compound; case; theory; remark; Q_Bader of Si (ground state) [e]; Q_Bader of Si (final state, incl. core-hole charge) [e]; Bader electrons gained by the adsorbate upon core-hole creation (overestimates the charge transfer)
bare monoclinic HfO2(-111); Si atom (bonded to 3 H and Si, and to O of the surface) of intact adsorbed Si2H6, coverage 0.76 per nm²; r2SCAN on r2SCAN+rVV10 geometries; at best metastable, as a reacted form is lower; 2.48; 1.39; 0.37